Task: estimate the ωB97X-D3(BJ) result for gaseous MnCp(CO)(PH3)⁻ (doublet, anion of: carbonyl(cyclopentadienyl)(phosphine)manganese).
Answer: vibrational zero-point energy 3.240 eV

Q: What does ωB97X-D3(BJ) give for gaseous MgCpPh⁺ (doublet, cation of: (cyclopentadienyl)(phenyl)magnesium)?
A: The vibrational zero-point energy is 4.764 eV.

Task: estimate the ωB97X-D3(BJ) result for gaseous CoFCl(tmeda) (name: chlorofluoro(tetramethylethylenediamine)cobalt).
Answer: vibrational zero-point energy 6.300 eV

Q: What does ωB97X-D3(BJ) give for gaseous ScCl2(NHtBu)⁺ (doublet, rearranged, cation of: (tert-butylamido)dichloroscandium)?
A: The vibrational zero-point energy is 3.809 eV.